Computed values

Formula; Symmetry; Case; Method; Result
CaAg(SeO₃)₂; C2/c; -; r2SCAN and HSE06; highest polar longitudinal optical phonon frequency 870 1/cm
silver indium telluride (AgInTe₂); P4̄m2; evaluated at temperature T = 300 K; r2SCAN+rVV10; "intragrain lattice thermal conductivity along a for a grain size of 100 nm 1.4 W/(m K); κL ∥ b (within one 100 nm grain) 1.4 W/(m K); lattice contribution to the thermal conductivity along c within one grain of size 100 nm 0.90 W/(m K)"